{"formula": "tetragonal cesium bifluoride", "xc": "DFT-r2SCAN", "formation energy per atom [eV/atom]": -2.4, "observed": "formation enthalpy -923.8 kJ/mol (single crystal, 298 K)"}
{"formula": "rhombohedral YLuCl6", "sg": "R3", "xc": "r2SCAN0", "formation energy per atom [eV/atom]": -2.7}
{"formula": "Co2PdPt", "sg": "P4/mmm", "xc": "DFT-r2SCAN", "formation energy per atom [eV/atom]": -0.1}
{"formula": "tetragonal Mo4N3", "sg": "I4/mmm", "case": "non-spin-polarized", "xc": "DFT-r2SCAN", "formation energy per atom [eV/atom]": -0.2}